DFT results

## W2RuSe4 (space group P-1)
r2SCAN results
heat of formation: -0.55 eV per atom

## PbInClI2 (space group Cmcm, no. 63)
r²SCAN+rVV10 results
heat of formation: -1.00 eV per atom

## VMoS4 (space group Cm, no. 8)
r²SCAN+D3(BJ) results
heat of formation: -1.06 eV per atom

## ordered Sb2AsTe1.5S0.5 (space group Cm, no. 8)
PET-OMat-S (machine-learned potential) results
remark: doubtful: it includes the strain energy of another functional's geometry
heat of formation: -0.05 eV per atom

## ordered Hf0.75Ti0.25SSe (space group Pm, no. 6)
r²SCAN+rVV10 results
remark: doubtful: it includes the strain energy of another functional's geometry
heat of formation: -1.64 eV per atom

## Hf2WTiC4 (space group R3m)
r²SCAN+SOC results
remark: doubtful: it includes the strain energy of another functional's geometry
heat of formation: -0.81 eV per atom

## Ir4MgZnAl2 (space group I4/mmm)
RPA@r²SCAN results
remark: doubtful: it includes the strain energy of another functional's geometry
heat of formation: -0.65 eV per atom

## scheelite LLF
r²SCAN+SOC results
heat of formation: -4.01 eV per atom

## CoMn2Fe6 (space group R-3, no. 148)
vdW-DF2 results
remark: doubtful: it includes the strain energy of another functional's geometry
heat of formation: 0.17 eV per atom

## SnHf2S6 (space group P-31m, no. 162), isolated sheet, 1L nanosheet
PET-OMat-S+D3(BJ) (machine-learned potential) results
heat of formation: -1.18 eV per atom

## D024 Pt3Zr (space group P63/mmc, no. 194)
HSE06 results
remark: doubtful: it includes the strain energy of another functional's geometry
heat of formation: -1.24 eV per atom
experiment: formation enthalpy -552 kJ/mol, or -1.43 eV/atom (298 K)

## InSb3S2Te4 (space group P1, no. 1), isolated sheet, 1L nanosheet
rVV10 results
heat of formation: -0.12 eV per atom

## In3Al2YTe6 (space group C2/m, no. 12)
PET-OMAD-S (machine-learned potential) results
heat of formation: -0.49 eV per atom

## BiCu2O3 (space group P21/c, no. 14)
PBEsol results
heat of formation: -0.77 eV per atom

## MgCdZn2S4 (space group P3m1)
r2SCAN results
heat of formation: -1.08 eV per atom

## GaZn2LaGe (space group Imm2, no. 44)
SevenNet-l3i5 (machine-learned potential) results
heat of formation: -0.50 eV per atom